First-principles data

Calculations on bare m-HfO2(001) with adsorbed SiH4 (adsorbed without dissociation, 0.95/nm²) with r2SCAN+rVV10 (remark: the surface is metastable, as it has a lower form; at best metastable, as a reacted form is lower in r2SCAN+rVV10; a bond of the surface opens) yield a q_ads (Bader, net) of 0.22 e and a vacuum level shift ΔE_vac due to adsorption of -0.10 eV. With r2SCAN-D4//ωB97X-D3(BJ), we obtain for electron-impact ion-pair formation from gas-phase TeH(NCO) giving Te(NCO)⁺ and H⁻ (remark: not checked against measurements) a thermochemical threshold E_th(0 K) of 10.46 eV. With r2SCAN+rVV10//rev-vdW-DF2, we obtain for CHCHCHCC on Ni-terminated delta-Ni2Si(100) (axes b < a < c) (remark: the same calculation in rev-vdW-DF2 missed its lab check) a formation energy w.r.t. CH4(g) + H2(g) of 7.15 eV. Calculations on Y on C's site in 3C-SiC in F-43m (charge +3, Y relaxed off the site) with DFT-PBEsol (remark: from a small supercell, whose images affect the defect strongly) yield a minimum principal value of the onsite force-constant tensor Φ_ii of the yttrium atom of 7.0 eV/Å², an intermediate principal value of the onsite force-constant tensor Φ_ii of the yttrium atom of 17.6 eV/Å² and a maximum principal value of the onsite force-constant tensor Φ_ii of the yttrium atom of 28.6 eV/Å².